Simulation summary

compound	symmetry	system	method	two-signed thermopower at 600 K [μV K⁻¹]
PbSb2Te4	R-3m	temperature: 600, bands: hse06, doping: 20	Boltzmann transport in two models of scattering (r2SCAN's bands fitted to HSE06's, with spin-orbit coupling)	8
Na2AuSb	Cmcm	temperature: 600, bands: hse06, doping: 19	Boltzmann transport in two models of scattering (r2SCAN's bands fitted to HSE06's, with spin-orbit coupling)	0.0
Ba2ZnSb2	Ibam	temperature: 600, bands: hse06, doping: 19	Boltzmann transport in two models of scattering (r2SCAN's bands fitted to HSE06's, with spin-orbit coupling)	0.0